{"compound": "Ba2SrB2O6", "space_group": "C2/m", "system": "(100) facet, slab thickness = 8.5 Å", "method": "WC", "remark": "doubtful: it includes the strain energy of another functional's geometry", "E_surf [J m⁻²]": 0.8}